First-principles data

HSE06 gives Cl on O's site next to F on O's site in alpha-Al2O3 (R-3c) (charge -1, spin 1/2, about C1 symmetry, nucleus: O with 4 Al at 1.79 to 2.02 Å, 2.67 Å from the atom with the most spin) (remark: this charge is never the stable one) a ¹⁷O HFC principal value Aii (lowest in magnitude) of -82.9 MHz, a ¹⁷O principal hyperfine coupling constant (middle by magnitude) of -83.3 MHz, a ¹⁷O principal hyperfine coupling constant (largest in magnitude) of -115 MHz and a core spin-polarisation contribution to A_iso(¹⁷O) of 7.34 MHz. r2SCAN predicts that an O atom (bonded to 3 Ga; 3.70 Å from the defect) at an O vacancy with one H 2.4 Å away (charge -1; as H on metal; the missing O was bonded to 4 Ga; the metals nearest to the vacant site are Ga at 1.2 Å, Ga at 1.5 Å, Ga at 3.2 Å, Ga at 3.4 Å and Ga at 3.4 Å) in amorphous Ga2O3 (a-Ga2O3) (remark: not checked against measurements; a learned potential made the glass; metals trap two of the electrons; without the cell's charged background, about 0.2 eV higher per unit of positive charge; with the core hole its sign may differ) has an initial-state O 1s core-level shift (CLS) from the mean O binding energy in the defect-free film of -0.42 eV and an initial-state contribution to the O 1s binding energy shift, referenced to the same atom with no defect present of 0.04 eV. HSE06 gives Mg_Mo in free-standing monolayer 2H-MoSe2 (remark: a lower bound, as the guest's own compounds aren't counted; not checked against measurements) a defect formation energy in the neutral charge state, Mo-rich limit, hcp Mg reference of 3.33 eV and a defect formation energy in the neutral charge state, Se-rich limit, hcp Mg reference of 1.02 eV. ωB97M-V/SMD//B3LYP-D4 predicts that cleavage of Si-C in SiF3-C2H5(aq) under acid hydrolysis by H3O⁺, cluster model of an as-deposited or plasma-exposed low-k dielectric film (3 further explicit waters, etchant at 1 mol/L, associative path) (remark: this method missed its lab check; probably too high, as the hydronium must stay beside the bond) has a Gibbs free energy of the reactant complex relative to the separated reactants at 25 °C of 35.5 kJ mol⁻¹, a Gibbs free energy of the intermediate (adduct) relative to the separated reactants at 25 °C of 66.7 kJ mol⁻¹, a Gibbs energy of the second transition state relative to the separated reactants (Si-O forms, Si-C breaks and 3 H transfers, 25 °C) of 182.2 kJ/mol and a G_rel of the product complex (25 °C, reference: infinitely separated reactants) of -31.1 kJ mol⁻¹. LC-ωPBE-D3(BJ)/SMD//B3LYP-D4 gives Zr silicate Zr-O scission by OH⁻ (Zr(OSiH3)2(OH)-OSiH3 cluster, aqueous phase) (3 further explicit waters, etchant at 1 mol/L, hydrolysis) (remark: this method missed its lab check; the change with temperature is unreliable; the vibrations don't confirm a saddle; the metal has fewer neighbors than in many solids, so may react far more easily than its film; the metal may hold too few waters; ωB97M-V's barriers on metals are below measured ones; forms with a further bridge, which can be much lower, were left out) a log10 k (Eyring, per bond, k in s⁻¹, 80 °C, 1 M etchant) of 5.3. r2SCAN+rVV10 gives an adsorbed manganese cluster of 3 atoms on clean GaAs(110) (lowest flat-lying form) (remark: may include a change of the surface itself) a smallest Mn-Mn separation within the cluster of 2.77 Å, a shortest distance to a surface As atom of 2.52 Å, a sum of the Bader charges of the cluster atoms of 1.89 e, a net spin magnetisation of the cluster by Hirshfeld partitioning of 4.5 Bohr magnetons and an adhesion energy relative to the free cluster frozen in its supported geometry (positive = bound) of 5.90 eV. binary-encounter-Bethe (BEB) theory on G0W0 levels//ωB97X-D3(BJ) gives gaseous ZnMe2(PH3) (name: dimethyl(phosphine)zinc) (remark: not checked against measurements) an electron energy at which the ionization cross section peaks of 72 eV. ωB97X-D3(BJ) gives gaseous V(NtBu)F3⁻ (doublet, anion of: (tert-butylimido)trifluorovanadium) a r(V-N) of 1.657 Å, a shortest V–F bond length (central atom to ligand) of 1.820 Å, a longest center-to-ligand V–F distance of 1.845 Å, a smallest fluorine–vanadium–fluorine angle of 97 °, a widest F–V–F angle of 111 ° and a min ∠F-V-N of 109 °.